DFT results

At the r²SCAN level, GeP<sub>4</sub> (P2<sub>1</sub>/c) shows an ε″ (interband, 0.5 eV) of 21, an ε″ (interband, 0.75 eV) of 17, an ε″ (interband, 1 eV) of 18, an ε″ (interband, 1.25 eV) of 18, an ε″ (interband, 1.5 eV) of 18 and an ε″ (interband, 2 eV) of 22. According to r²SCAN, Pd<sub>7</sub>Au<sub>5</sub> (C2/m) has an ε″ (interband, 0.5 eV) of 72, an ε″ (interband, 0.75 eV) of 53, an ε″ (interband, 1 eV) of 38, an ε″ (interband, 1.25 eV) of 30, an ε″ (interband, 1.5 eV) of 25 and an ε″ (interband, 2 eV) of 18. At the r²SCAN level, SrPdAuGa<sub>2</sub> (I-4m2) shows an ε″ (interband, 0.5 eV) of 95, an ε″ (interband, 0.75 eV) of 33, an ε″ (interband, 1 eV) of 29, an ε″ (interband, 1.25 eV) of 27, an ε″ (interband, 1.5 eV) of 19 and an ε″ (interband, 2 eV) of 12. At the r²SCAN level, La3Mg2Zn7 (R-3m) shows an ε″ (interband, 3 eV) of 9.5 and an ε″ (interband, 5 eV) of 6.3.